Relaxed structures from a DFT study of Ta(NMe2)5 adsorbed on bare Cu2O(111)

They can include metastable forms and reference structures, such as a clean host or a free molecule. Learned potentials proposed many of the starting structures, and made any amorphous part.

A slab (C10Cu64H30N5O32Ta), relaxed in r2SCAN+rVV10 with the first 48 atoms held:
142
Lattice="11.9648 0 0 -5.9824 10.3618 0 0 0 33" pbc="T T F"
O 3.5 1.739 5
O 9.482 1.739 5
O 0.509 6.92 5
O 6.491 6.92 5
Cu -1.04 2.603 5.627
Cu 4.942 2.603 5.627
Cu -4.031 7.784 5.627
Cu 1.951 7.784 5.627
Cu 3.378 0.077 5.687
Cu 9.361 0.077 5.687
Cu 2.124 2.662 5.716
Cu 8.107 2.662 5.716
Cu 0.387 5.258 5.687
Cu 6.369 5.258 5.687
Cu -0.867 7.843 5.716
Cu 5.116 7.843 5.716
O 0.505 3.472 6.111
O 6.487 3.472 6.111
O -2.486 8.653 6.111
O 3.496 8.653 6.111
Cu -2.011 4.684 6.224
Cu 3.971 4.684 6.224
Cu -5.002 9.865 6.224
Cu 0.98 9.865 6.224
O -0.15 0.395 7.472
O 5.833 0.395 7.472
O -3.141 5.576 7.472
O 2.841 5.576 7.472
Cu 0.05 3.676 7.914
Cu 6.032 3.676 7.914
Cu -2.941 8.857 7.914
Cu 3.041 8.857 7.914
Cu 1.334 1.229 8.211
Cu 4.325 1.218 8.158
Cu 7.316 1.229 8.211
Cu 10.307 1.218 8.158
Cu -1.658 6.41 8.211
Cu 1.334 6.399 8.158
Cu 4.325 6.41 8.211
Cu 7.316 6.399 8.158
Cu 2.772 3.872 8.253
Cu 8.754 3.872 8.253
Cu -0.219 9.053 8.253
Cu 5.763 9.053 8.253
O 2.842 2.11 8.836
O 8.824 2.11 8.836
O -0.149 7.291 8.836
O 5.833 7.291 8.836
O -0.278 3.842 9.745
O 2.666 8.991 9.737
O -3.238 9.172 9.732
O 5.812 3.685 9.76
Cu 1.307 4.673 10.271
Cu 7.25 4.72 10.334
Cu 4.343 4.589 10.441
Cu -1.753 4.78 10.364
Cu 2.782 7.248 10.37
Cu 4.188 9.849 10.387
Cu -0.294 2.132 10.46
Cu -3.248 7.464 10.454
Cu 1.189 9.804 10.543
Cu -1.737 9.917 10.541
Cu -4.751 9.962 10.467
Cu 5.772 1.997 10.555
Cu 2.698 2.202 10.639
Cu 8.749 1.885 10.659
Cu -0.378 7.219 10.651
Cu 5.85 7.162 10.657
O 2.84 5.503 10.99
O -3.249 5.695 10.97
O 11.643 0.397 11.099
O 5.734 0.312 11.358
O 2.567 2.367 12.446
O 8.733 1.622 12.495
O -0.612 7.143 12.48
O 5.912 7.058 12.486
Cu 8.622 4.651 12.552
Cu 1.791 5.458 12.57
Cu 4.303 3.004 12.697
Cu -4.693 8.319 12.724
Cu 2.582 0.555 12.796
Cu 5.983 5.227 12.775
Cu 1.1 7.811 12.771
Cu 4.245 7.814 12.761
Cu -2.043 8.292 12.753
Cu 5.431 10.117 12.848
Cu 2.764 10.17 12.812
Cu 7.27 2.661 12.91
Cu 0.967 3.146 12.916
Cu 10.106 2.738 12.984
Cu -0.598 5.37 12.988
Cu 5.311 0.07 13.17
O 2.673 8.456 13.382
O 5.838 3.572 13.484
O -3.37 9.282 13.641
O -0.549 3.719 13.722
H -3.128 5.95 14.147
H 5.299 9.504 14.45
H 7.433 6.973 14.552
H 3.552 2.09 14.694
H 0.437 0.582 14.844
H -0.373 8.039 14.935
C -3.678 6.456 14.988
H 1.007 9.139 15.099
N -0.904 10.103 15.067
H 2.03 2.84 15.188
C 5.923 10.061 15.258
H 6.788 0.959 15.379
C -0.028 8.956 15.412
H 5.272 1.836 15.505
C 2.902 2.266 15.55
H 7.909 5.641 15.622
H -1.166 6.029 15.601
C 5.748 0.889 15.728
N -2.806 7.349 15.711
H 5.458 7.552 15.846
Ta -3.078 9.412 15.778
H 11.104 0.031 15.934
N -5.124 9.157 15.859
N 2.483 1.028 16.161
H 3.436 2.917 16.259
C -1.796 6.526 16.357
C 6.114 8.101 16.541
H -0.019 8.801 16.5
H 5.789 0.748 16.814
H 0.69 1.903 16.857
H -2.253 5.723 16.951
H -1.153 7.113 17.005
H 6.797 7.388 16.995
C 1.569 1.369 17.244
H 5.472 8.514 17.332
N -2.605 9.226 17.742
H 1.235 0.481 17.777
H 4.101 0.83 17.984
H 2.054 2.045 17.962
H -3.387 7.299 18.096
C -2.921 8.12 18.63
C -1.999 10.274 18.552
H -1.011 9.961 18.92
H -2.028 7.739 19.144
H 3.367 0.125 19.436
H -3.617 8.461 19.41

A slab (C10Cu64H30N5O32Ta), relaxed in r2SCAN+rVV10 with the first 48 atoms held:
142
Lattice="11.9648 0 0 -5.9824 10.3618 0 0 0 33" pbc="T T F"
O 3.5 1.739 5
O 9.482 1.739 5
O 0.509 6.92 5
O 6.491 6.92 5
Cu -1.04 2.603 5.627
Cu 4.942 2.603 5.627
Cu -4.031 7.784 5.627
Cu 1.951 7.784 5.627
Cu 3.378 0.077 5.687
Cu 9.361 0.077 5.687
Cu 2.124 2.662 5.716
Cu 8.107 2.662 5.716
Cu 0.387 5.258 5.687
Cu 6.369 5.258 5.687
Cu -0.867 7.843 5.716
Cu 5.116 7.843 5.716
O 0.505 3.472 6.111
O 6.487 3.472 6.111
O -2.486 8.653 6.111
O 3.496 8.653 6.111
Cu -2.011 4.684 6.224
Cu 3.971 4.684 6.224
Cu -5.002 9.865 6.224
Cu 0.98 9.865 6.224
O -0.15 0.395 7.472
O 5.833 0.395 7.472
O -3.141 5.576 7.472
O 2.841 5.576 7.472
Cu 0.05 3.676 7.914
Cu 6.032 3.676 7.914
Cu -2.941 8.857 7.914
Cu 3.041 8.857 7.914
Cu 1.334 1.229 8.211
Cu 4.325 1.218 8.158
Cu 7.316 1.229 8.211
Cu 10.307 1.218 8.158
Cu -1.658 6.41 8.211
Cu 1.334 6.399 8.158
Cu 4.325 6.41 8.211
Cu 7.316 6.399 8.158
Cu 2.772 3.872 8.253
Cu 8.754 3.872 8.253
Cu -0.219 9.053 8.253
Cu 5.763 9.053 8.253
O 2.842 2.11 8.836
O 8.824 2.11 8.836
O -0.149 7.291 8.836
O 5.833 7.291 8.836
O 5.726 3.825 9.745
O -0.093 4.022 9.744
O -3.346 8.955 9.73
O 2.845 8.956 9.766
Cu 5.684 2.06 10.33
Cu 1.277 9.805 10.289
Cu -4.767 9.976 10.348
Cu 7.247 4.651 10.441
Cu -1.64 4.78 10.437
Cu -3.268 7.245 10.43
Cu -1.826 9.778 10.395
Cu 4.293 9.95 10.382
Cu -0.108 2.317 10.472
Cu 1.403 4.796 10.543
Cu 4.278 4.683 10.552
Cu 2.868 7.281 10.595
Cu -0.102 7.413 10.644
Cu 2.805 1.963 10.66
Cu 8.998 2.195 10.656
Cu 5.772 7.118 10.665
O 5.697 0.286 10.896
O -0.244 0.566 11.024
O 8.756 5.523 11.103
O 2.867 5.587 11.378
Cu 6.725 0.673 12.432
O 2.794 1.8 12.489
O 9.244 2.308 12.482
O 5.724 6.966 12.51
O -0.053 7.625 12.45
Cu 6.076 9.971 12.637
Cu 4.462 2.626 12.697
Cu 1.407 3.016 12.749
Cu -1.246 3.418 12.729
Cu 1.53 8.592 12.72
Cu 7.541 2.904 12.841
Cu 5.802 5.151 12.798
Cu -0.011 5.809 12.813
Cu -1.784 8.132 12.816
Cu 2.63 0.001 12.872
Cu 9.106 0.51 12.899
Cu -2.666 5.6 12.906
Cu 4.373 8.167 12.874
Cu 7.242 7.874 12.995
Cu 2.796 5.154 13.203
O 5.931 3.45 13.391
O 3.049 9.192 13.534
O 0.209 4.165 13.637
O -3.282 8.718 13.639
H 0.128 0.846 14.201
H 8.819 4.787 14.43
H 10.769 2.004 14.517
H 1.425 7.171 14.598
H 2.937 2.662 14.923
H -1.891 6.103 14.852
C -0.421 1.413 15.007
H 0.003 8.139 15.025
H 4.433 3.593 15.118
N 2.651 4.772 15.096
C -2.476 5.256 15.239
C 3.383 3.522 15.42
H 4.486 5.798 15.375
C 0.787 7.477 15.429
H 11.055 0.645 15.624
H 3.065 6.816 15.614
H 1.993 0.752 15.74
H 8.813 2.776 15.74
N 0.491 2.229 15.765
N -1.637 4.259 15.829
Ta 0.425 4.311 15.788
C 3.46 5.818 15.77
H -3.224 5.671 15.93
N 0.203 6.332 16.085
H 1.393 8.088 16.115
C 1.391 1.324 16.464
C 9.491 3.256 16.466
H 3.36 3.35 16.505
H -1.461 7.471 16.724
H 3.531 5.626 16.846
H 10.095 2.48 16.928
H 0.833 0.586 17.056
H 2.066 1.86 17.124
C -0.672 6.827 17.14
H 8.86 3.71 17.243
H -1.138 6.007 17.683
N 0.848 4.138 17.761
H 1.793 6.012 17.947
H -0.108 7.444 17.853
H -0.158 2.326 18.152
C 1.555 5.138 18.546
C 0.385 3.107 18.674
H 2.492 4.727 18.951
H 1.216 2.644 19.225
H -0.287 3.55 19.422
H 0.949 5.457 19.405

A slab (C10Cu64H30N5O32Ta), relaxed in r2SCAN+rVV10 with the first 48 atoms held:
142
Lattice="11.9648 0 0 -5.9824 10.3618 0 0 0 33" pbc="T T F"
O 3.5 1.739 5
O 9.482 1.739 5
O 0.509 6.92 5
O 6.491 6.92 5
Cu -1.04 2.603 5.627
Cu 4.942 2.603 5.627
Cu -4.031 7.784 5.627
Cu 1.951 7.784 5.627
Cu 3.378 0.077 5.687
Cu 9.361 0.077 5.687
Cu 2.124 2.662 5.716
Cu 8.107 2.662 5.716
Cu 0.387 5.258 5.687
Cu 6.369 5.258 5.687
Cu -0.867 7.843 5.716
Cu 5.116 7.843 5.716
O 0.505 3.472 6.111
O 6.487 3.472 6.111
O -2.486 8.653 6.111
O 3.496 8.653 6.111
Cu -2.011 4.684 6.224
Cu 3.971 4.684 6.224
Cu -5.002 9.865 6.224
Cu 0.98 9.865 6.224
O -0.15 0.395 7.472
O 5.833 0.395 7.472
O -3.141 5.576 7.472
O 2.841 5.576 7.472
Cu 0.05 3.676 7.914
Cu 6.032 3.676 7.914
Cu -2.941 8.857 7.914
Cu 3.041 8.857 7.914
Cu 1.334 1.229 8.211
Cu 4.325 1.218 8.158
Cu 7.316 1.229 8.211
Cu 10.307 1.218 8.158
Cu -1.658 6.41 8.211
Cu 1.334 6.399 8.158
Cu 4.325 6.41 8.211
Cu 7.316 6.399 8.158
Cu 2.772 3.872 8.253
Cu 8.754 3.872 8.253
Cu -0.219 9.053 8.253
Cu 5.763 9.053 8.253
O 2.842 2.11 8.836
O 8.824 2.11 8.836
O -0.149 7.291 8.836
O 5.833 7.291 8.836
O 5.697 3.767 9.737
O -3.22 9.041 9.742
O -0.146 3.906 9.75
O 2.713 8.792 9.753
Cu 7.209 4.683 10.307
Cu 4.187 9.804 10.26
Cu 5.758 2.049 10.439
Cu -0.218 2.163 10.396
Cu -1.674 4.764 10.352
Cu -3.22 7.313 10.419
Cu 1.26 9.766 10.381
Cu -4.734 9.931 10.36
Cu -1.705 9.852 10.458
Cu 8.815 1.806 10.642
Cu 4.241 4.571 10.58
Cu 1.34 4.655 10.621
Cu 2.806 7.106 10.566
Cu 2.717 2.049 10.655
Cu 5.837 7.047 10.656
Cu -0.175 7.168 10.665
O 11.634 0.395 10.919
O 8.723 5.551 10.964
O 5.8 0.331 11.117
O 2.835 5.45 11.437
O 8.882 1.331 12.429
Cu 8.644 4.263 12.353
Cu 5.554 9.574 12.393
O 2.629 1.993 12.477
O 5.966 6.659 12.462
O -0.246 7.08 12.508
Cu 4.38 2.762 12.556
Cu 2.539 0.164 12.689
Cu 1.015 2.852 12.73
Cu -1.751 8.117 12.748
Cu 6.008 4.807 12.803
Cu -0.411 5.27 12.817
Cu 7.308 7.9 12.756
Cu 0.322 9.985 12.824
Cu 10.216 2.519 12.868
Cu 2.943 9.922 12.946
Cu 7.379 2.251 12.954
Cu 4.429 7.533 12.994
Cu 1.382 7.772 12.998
Cu 3.414 4.985 13.176
O -3.27 8.871 13.376
O -0.464 3.597 13.483
O 5.925 3.109 13.666
O 2.958 8.29 13.716
H 8.155 6.214 13.984
H 4.389 1.187 14.107
H 8.631 4.54 14.456
H 5.674 0.007 14.556
C 8.249 5.505 14.827
H 2.884 2.561 14.922
C 4.828 0.682 14.968
H 1.72 3.895 14.974
N 3.781 4.497 15.024
H 7.526 0.878 15.184
H 9.213 1.421 15.204
H 6.345 7.338 15.248
H -1.885 10.317 15.345
C 2.692 3.543 15.35
H 4.071 6.566 15.431
N 6.987 5.334 15.514
H -2.935 5.926 15.476
H 2.399 6.042 15.547
Ta 5.993 3.541 15.731
C 3.437 5.741 15.747
C 8.269 1.416 15.774
N 5.301 1.583 15.958
N 7.85 2.773 16.076
C 6.592 6.628 16.053
H 9.865 3.419 16.181
H 2.58 3.435 16.433
H 7.419 7.076 16.623
H 8.46 0.837 16.689
H 5.731 6.535 16.709
C 8.95 3.403 16.791
H 3.544 5.609 16.832
H 0.226 10.321 16.967
H 8.71 4.421 17.082
C 5.574 0.83 17.179
H 4.645 0.448 17.62
N 5.429 3.941 17.626
H 3.751 2.678 17.745
H 9.179 2.834 17.703
H 6.084 1.452 17.913
H 7.106 5.14 18.087
C 4.274 3.423 18.337
H 3.567 4.22 18.605
C 6.247 4.686 18.57
H 5.663 5.484 19.051
H 4.591 2.947 19.276
H 6.612 4.025 19.369

A slab (C10Cu64H30N5O32Ta), relaxed in r2SCAN+rVV10 with the first 48 atoms held:
142
Lattice="11.9648 0 0 -5.9824 10.3618 0 0 0 33" pbc="T T F"
O 3.5 1.739 5
O 9.482 1.739 5
O 0.509 6.92 5
O 6.491 6.92 5
Cu -1.04 2.603 5.627
Cu 4.942 2.603 5.627
Cu -4.031 7.784 5.627
Cu 1.951 7.784 5.627
Cu 3.378 0.077 5.687
Cu 9.361 0.077 5.687
Cu 2.124 2.662 5.716
Cu 8.107 2.662 5.716
Cu 0.387 5.258 5.687
Cu 6.369 5.258 5.687
Cu -0.867 7.843 5.716
Cu 5.116 7.843 5.716
O 0.505 3.472 6.111
O 6.487 3.472 6.111
O -2.486 8.653 6.111
O 3.496 8.653 6.111
Cu -2.011 4.684 6.224
Cu 3.971 4.684 6.224
Cu -5.002 9.865 6.224
Cu 0.98 9.865 6.224
O -0.15 0.395 7.472
O 5.833 0.395 7.472
O -3.141 5.576 7.472
O 2.841 5.576 7.472
Cu 0.05 3.676 7.914
Cu 6.032 3.676 7.914
Cu -2.941 8.857 7.914
Cu 3.041 8.857 7.914
Cu 1.334 1.229 8.211
Cu 4.325 1.218 8.158
Cu 7.316 1.229 8.211
Cu 10.307 1.218 8.158
Cu -1.658 6.41 8.211
Cu 1.334 6.399 8.158
Cu 4.325 6.41 8.211
Cu 7.316 6.399 8.158
Cu 2.772 3.872 8.253
Cu 8.754 3.872 8.253
Cu -0.219 9.053 8.253
Cu 5.763 9.053 8.253
O 2.842 2.11 8.836
O 8.824 2.11 8.836
O -0.149 7.291 8.836
O 5.833 7.291 8.836
O 5.582 4.019 9.7
O 2.644 8.956 9.737
O -0.209 3.81 9.752
O -3.103 8.958 9.764
Cu -0.155 2.039 10.321
Cu 4.225 9.78 10.275
Cu -1.67 10 10.325
Cu -1.722 4.641 10.434
Cu 7.135 4.754 10.404
Cu -3.167 7.231 10.427
Cu -4.619 9.781 10.418
Cu 1.229 9.978 10.38
Cu 5.629 2.335 10.464
Cu 4.112 4.798 10.532
Cu 8.564 2.21 10.647
Cu 1.233 4.657 10.582
Cu 2.66 7.274 10.551
Cu 2.743 2.003 10.653
Cu -0.209 7.09 10.663
Cu 5.72 7.405 10.655
O 11.767 0.262 10.881
O 5.768 0.594 11.033
O 8.713 5.489 11.054
O 2.65 5.59 11.36
Cu 10.752 0.725 12.403
O 2.653 1.865 12.469
O 8.221 2.358 12.457
O -0.233 6.924 12.509
O 5.615 7.603 12.476
Cu -0.557 9.909 12.568
Cu 0.942 2.606 12.704
Cu 4.01 8.539 12.695
Cu 8.356 0.545 12.822
Cu 4.032 3.064 12.806
Cu 6.715 3.398 12.77
Cu -0.367 5.124 12.849
Cu 8.2 5.661 12.844
Cu 1.143 8.122 12.83
Cu -4.633 8.169 12.823
Cu 2.9 0.073 12.857
Cu 9.91 2.923 12.914
Cu 5.553 5.79 12.876
Cu -1.726 7.872 12.993
Cu 2.955 5.715 13.199
O 2.464 9.209 13.401
O -0.455 3.449 13.514
O -3.129 8.792 13.619
O 5.271 4.133 13.702
H 8.236 6.061 14.49
H 5.335 1.495 14.63
H 2.126 3.423 14.606
H 7.106 1.311 14.699
H 7.879 4.244 14.768
H 2.153 1.701 15.021
H 4.823 7.281 14.956
N 3.284 5.808 15.091
H 3.193 7.945 15.14
C 7.905 5.233 15.23
C 6.2 1.504 15.302
C 2.251 2.72 15.431
H 1.383 6.707 15.388
C 3.859 7.13 15.44
H 1.366 4.951 15.54
H 6.985 7.678 15.58
C 1.954 5.839 15.747
Ta 5.002 4.295 15.846
N 6.665 5.603 15.83
H 8.76 5.264 15.924
H 6.105 0.653 15.993
N 6.305 2.76 16.011
H 1.412 2.859 16.13
N 3.534 2.884 16.07
C 6.843 6.939 16.385
H 8.321 2.379 16.506
H 3.997 7.197 16.528
H 3.632 0.834 16.573
H 2.055 5.953 16.832
C 7.376 2.678 16.984
H 7.743 6.99 17.015
H 5.991 7.244 16.983
C 3.666 1.82 17.057
H 7.531 3.633 17.48
H 4.595 1.911 17.616
H 2.831 1.852 17.77
H 7.153 1.924 17.755
N 4.776 4.81 17.791
H 2.754 4.218 17.923
H 6.75 5.392 18.262
C 3.538 4.641 18.544
C 5.774 5.304 18.726
H 3.189 5.605 18.94
H 5.495 6.285 19.137
H 3.7 3.982 19.408
H 5.858 4.616 19.578

A slab (C10Cu64H30N5O32Ta), relaxed in r2SCAN+rVV10 with the first 48 atoms held:
142
Lattice="11.9648 0 0 -5.9824 10.3618 0 0 0 33" pbc="T T F"
O 3.5 1.739 5
O 9.482 1.739 5
O 0.509 6.92 5
O 6.491 6.92 5
Cu -1.04 2.603 5.627
Cu 4.942 2.603 5.627
Cu -4.031 7.784 5.627
Cu 1.951 7.784 5.627
Cu 3.378 0.077 5.687
Cu 9.361 0.077 5.687
Cu 2.124 2.662 5.716
Cu 8.107 2.662 5.716
Cu 0.387 5.258 5.687
Cu 6.369 5.258 5.687
Cu -0.867 7.843 5.716
Cu 5.116 7.843 5.716
O 0.505 3.472 6.111
O 6.487 3.472 6.111
O -2.486 8.653 6.111
O 3.496 8.653 6.111
Cu -2.011 4.684 6.224
Cu 3.971 4.684 6.224
Cu -5.002 9.865 6.224
Cu 0.98 9.865 6.224
O -0.15 0.395 7.472
O 5.833 0.395 7.472
O -3.141 5.576 7.472
O 2.841 5.576 7.472
Cu 0.05 3.676 7.914
Cu 6.032 3.676 7.914
Cu -2.941 8.857 7.914
Cu 3.041 8.857 7.914
Cu 1.334 1.229 8.211
Cu 4.325 1.218 8.158
Cu 7.316 1.229 8.211
Cu 10.307 1.218 8.158
Cu -1.658 6.41 8.211
Cu 1.334 6.399 8.158
Cu 4.325 6.41 8.211
Cu 7.316 6.399 8.158
Cu 2.772 3.872 8.253
Cu 8.754 3.872 8.253
Cu -0.219 9.053 8.253
Cu 5.763 9.053 8.253
O 2.842 2.11 8.836
O 8.824 2.11 8.836
O -0.149 7.291 8.836
O 5.833 7.291 8.836
O -3.448 9.053 9.705
O 2.771 9.132 9.742
O -0.23 3.819 9.75
O 5.849 3.761 9.762
Cu 1.325 4.663 10.328
Cu 2.839 7.343 10.26
Cu 5.713 2.006 10.353
Cu -1.694 4.734 10.447
Cu 4.38 4.668 10.416
Cu 7.308 4.684 10.427
Cu -3.33 7.341 10.42
Cu -1.951 9.866 10.442
Cu 1.198 9.879 10.389
Cu -4.858 9.953 10.525
Cu -0.216 2.14 10.571
Cu 5.607 7.282 10.635
Cu 4.228 9.966 10.564
Cu 2.89 2.174 10.665
Cu 8.918 2.175 10.669
Cu -0.375 7.413 10.651
O 2.853 5.573 10.883
O 5.606 0.266 11.025
O -3.201 5.614 11.094
O 11.668 0.45 11.367
Cu 2.003 6.29 12.405
O 5.341 7.272 12.435
O 9.018 2.249 12.515
O 2.992 2.267 12.496
O -0.665 7.615 12.466
Cu 6.238 1.042 12.647
Cu 1.446 3.3 12.692
Cu 3.725 8.175 12.717
Cu -2.366 8.334 12.707
Cu 2.631 0.459 12.755
Cu -1.409 3.219 12.801
Cu 5.772 5.521 12.812
Cu -0.326 5.842 12.832
Cu 6.896 8.207 12.81
Cu 8.656 0.479 12.881
Cu 4.628 3.038 12.876
Cu 8.401 6.017 12.899
Cu 0.95 8.411 12.899
Cu 7.47 3.107 12.991
Cu 0.077 0.559 13.201
O 0.007 4.175 13.387
O 2.444 9.181 13.539
O 6.015 3.931 13.634
O -3.742 9.201 13.632
H 5.139 0.466 14.195
H -2.562 5.993 14.403
H -1.165 9.097 14.501
H 5.012 8.66 14.615
H 7.633 6.399 14.835
H 2.115 1.949 14.934
H 4.938 6.943 15.042
C -1.053 10.061 14.997
N 0.462 0.605 15.097
H 0.542 2.741 15.123
C -3.3 6.326 15.215
H 10.597 1.638 15.384
C 1.147 1.88 15.428
C 5.092 7.957 15.446
H -0.145 10.031 15.615
H 4.48 10.255 15.597
H 4.248 2.113 15.725
H -0.821 7.013 15.703
N 3.76 0.064 15.753
C 11.111 0.746 15.768
N -2.869 7.555 15.807
Ta -3.973 9.297 15.783
H 8.69 5.469 15.903
N 6.377 8.062 16.094
H 4.259 8.153 16.137
C -1.576 7.345 16.435
C 4.071 1.302 16.45
H 1.301 1.949 16.513
H 6.274 6.051 16.74
H 11.234 0.891 16.847
H -1.215 8.258 16.902
H 4.992 1.207 17.041
H 3.264 1.604 17.11
H -1.637 6.566 17.208
C 6.418 7.06 17.152
H 7.364 7.091 17.688
N -4.025 9.745 17.757
H 5.604 7.224 17.871
H 5.848 9.594 17.962
H -1.95 9.808 18.129
C -5.239 9.84 18.553
C -2.894 9.873 18.66
H 0.618 0.494 18.957
H 3.065 0.46 19.214
H -2.924 9.066 19.407
H -5.194 9.158 19.413

A slab (C10Cu64H30N5O32Ta), relaxed in r2SCAN+rVV10 with the first 48 atoms held:
142
Lattice="11.9648 0 0 -5.9824 10.3618 0 0 0 33" pbc="T T F"
O 3.5 1.739 5
O 9.482 1.739 5
O 0.509 6.92 5
O 6.491 6.92 5
Cu -1.04 2.603 5.627
Cu 4.942 2.603 5.627
Cu -4.031 7.784 5.627
Cu 1.951 7.784 5.627
Cu 3.378 0.077 5.687
Cu 9.361 0.077 5.687
Cu 2.124 2.662 5.716
Cu 8.107 2.662 5.716
Cu 0.387 5.258 5.687
Cu 6.369 5.258 5.687
Cu -0.867 7.843 5.716
Cu 5.116 7.843 5.716
O 0.505 3.472 6.111
O 6.487 3.472 6.111
O -2.486 8.653 6.111
O 3.496 8.653 6.111
Cu -2.011 4.684 6.224
Cu 3.971 4.684 6.224
Cu -5.002 9.865 6.224
Cu 0.98 9.865 6.224
O -0.15 0.395 7.472
O 5.833 0.395 7.472
O -3.141 5.576 7.472
O 2.841 5.576 7.472
Cu 0.05 3.676 7.914
Cu 6.032 3.676 7.914
Cu -2.941 8.857 7.914
Cu 3.041 8.857 7.914
Cu 1.334 1.229 8.211
Cu 4.325 1.218 8.158
Cu 7.316 1.229 8.211
Cu 10.307 1.218 8.158
Cu -1.658 6.41 8.211
Cu 1.334 6.399 8.158
Cu 4.325 6.41 8.211
Cu 7.316 6.399 8.158
Cu 2.772 3.872 8.253
Cu 8.754 3.872 8.253
Cu -0.219 9.053 8.253
Cu 5.763 9.053 8.253
O 2.842 2.11 8.836
O 8.824 2.11 8.836
O -0.149 7.291 8.836
O 5.833 7.291 8.836
O -0.235 3.858 9.745
O -3.314 8.801 9.742
O 2.753 9.154 9.732
O 5.837 3.788 9.764
Cu 4.331 4.748 10.282
Cu 1.269 4.792 10.324
Cu 5.713 2.042 10.393
Cu 2.804 7.433 10.41
Cu -4.734 9.777 10.435
Cu 1.17 9.893 10.353
Cu 4.278 9.95 10.417
Cu -0.179 2.136 10.454
Cu -3.236 7.125 10.55
Cu -1.843 9.676 10.46
Cu 7.306 4.611 10.577
Cu -1.697 4.693 10.552
Cu 5.712 7.121 10.636
Cu 2.822 1.862 10.651
Cu 8.912 2.19 10.669
Cu -0.078 7.334 10.665
O 2.814 5.662 10.9
O 5.589 0.302 11.027
O -0.184 0.391 11.106
O 8.77 5.456 11.369
Cu 3.004 4.558 12.42
O 5.542 6.944 12.44
O 2.835 1.563 12.474
O 9.007 2.284 12.516
O 0.04 7.409 12.496
Cu 6.578 0.477 12.646
Cu 5.507 5.094 12.727
Cu 0.164 5.553 12.696
Cu -3.371 10.095 12.729
Cu 1.47 2.745 12.831
Cu -1.347 3.128 12.798
Cu 7.13 7.82 12.818
Cu -1.709 7.993 12.755
Cu 4.244 8.196 12.811
Cu 4.324 2.577 12.902
Cu 7.292 2.853 12.882
Cu 1.524 8.445 12.87
Cu 5.993 10.215 12.904
Cu 8.981 0.513 12.992
Cu -2.897 5.726 13.2
O 0.193 3.867 13.383
O 5.74 3.481 13.544
O -3.305 8.463 13.637
O 2.989 9.203 13.631
H -0.449 10.166 14.193
H 0.502 0.724 14.418
H 3.876 0.39 14.518
H 6.592 5.955 14.616
H 5.948 9.354 14.848
H -0.669 6.789 14.934
C 4.771 0 15.003
H -0.772 5.03 15.123
N -2.66 6.032 15.096
H 5.07 6.749 15.05
C -5.562 10.281 15.231
H 9.281 3.93 15.376
C -1.214 5.985 15.428
C 6.026 6.372 15.45
H 5.205 0.796 15.625
H 7.704 4.687 15.592
H 2.252 1.72 15.746
H 0.545 8.558 15.7
C 8.766 4.821 15.763
Ta -3.326 8.208 15.789
N -1.474 9.16 15.752
N -4.282 10.034 15.823
H 11.658 0.369 15.921
H 5.778 5.55 16.138
N 6.762 7.428 16.102
C -0.239 8.806 16.435
C 2.164 0.889 16.467
H -1.078 6.083 16.513
H 8.953 4.851 16.842
H 4.972 8.346 16.756
H 3.136 0.739 16.931
H 0.145 9.648 17.028
H -0.374 7.952 17.091
H 1.459 1.214 17.245
C 5.918 7.962 17.164
H 6.421 8.763 17.702
N -2.955 7.929 17.759
H 5.652 7.172 17.88
H 7.822 6.199 17.963
H -1.846 9.682 18.137
C -3.482 6.828 18.553
C -2.262 8.83 18.664
H -2.666 6.204 18.947
H -1.449 8.324 19.203
H -4.04 7.207 19.419
H -2.963 9.205 19.422
